Computed values

AgAlSTe (I212121, orthorhombic) by DFT-PBEsol => hole effective mass (harmonic mean over directions) 0.475 mₑ